Calculations on Fe2Co4InAl in R-3m with DFT (PBE) (remark: doubtful) yield an electronic DOS in a window of about ±0.2 eV centered on the Fermi energy of 0.293 states/eV per atom and a spin polarization ratio near the Fermi energy of 48.01 %.